Calculated properties

CoTe₂ (Pa3̄); r2SCAN; net magnetic moment μ 0.32 Bohr magnetons per atom
FMnSbSr (P4/nmm); r2SCAN, averaged at 300 K; avg. mh* 0.56 m_e
Ca₂H₇Rh (R3̄m); r2SCAN; electronic dielectric permittivity εel (r2SCAN meta-GGA) 3.12
BrKPb₂Se₂ (I4/mmm); r2SCAN; effective mass of electrons 0.23 m_e
Al₃Li (P6₃/mmc); r2SCAN; r2SCAN electron-phonon resistivity at 300 K in the lowest-resistivity direction 6.07 μΩ cm; ratio of the largest to the smallest principal resistivity calculated with r2SCAN 1.34; electrical resistivity due to phonon scattering at 77 K, calculated with Ziman's formula and the r2SCAN functional 0.71 μΩ cm; r2SCAN relative temperature coefficient of the electron-phonon resistivity, d(ln ρ)/dT, at 300 K 0.396 % per K; Drude mean free time of electrons at 300 K from the r2SCAN functional 10.5 fs; Drude plasma frequency calculated with r2SCAN 8.00 eV
YNi (Cmcm); PBEsol; phonon contribution to the resistivity at T = 300 K along the best-conducting axis 14.50 μΩ cm; ρ_max/ρ_min over crystal directions 2.42; phonon contribution to the electrical resistivity at 77 K (Ziman formula) 3.62 μΩ cm; phonon-limited TCR at 300 K 0.35 % per K; τ_Drude(300 K) 12.8 fs; DFT-PBEsol intraband plasma frequency 4.39 eV
CaF₄Hg₂ (I4/mmm); r2SCAN; density 6.55 g/cm3; formation energy ΔEcp relative to the most competing phases 247 meV atom⁻¹; atomization energy per atom 3.28 eV/atom
Ti3Al (P63/mmc); isotropic Eliashberg theory in PBEsol; isotropic Eliashberg Tc 0.0 K
B₃CsO₅ (P4₁2₁2); r2SCAN; net magnetic moment μ 0.00 Bohr magnetons per atom
BLiO₄Zn₂ (Pmn2₁); r2SCAN; formation energy from the elements -2.09 eV/atom
C₃Li₂N₆Zr (R3̄c); r2SCAN, of the electrons alone; n_max − n_min 0.787; real part of the refractive index 2.119
Ba4ZnSn2WO12 (P4/mmm), carriers: holes; HSE06; minimum effective mass of holes over all directions at the HSE06 level 0.46 m_e; hole density-of-states effective mass (HSE06) 1.76 m_e; assured HSE06 hole DOS effective mass 1.76 m_e; hole Fermi surface complexity factor (HSE06) 4; assured Nv*K* for holes (HSE06) 4; smallest HSE06 direct gap between the top two valence bands near the band edge 0.54 eV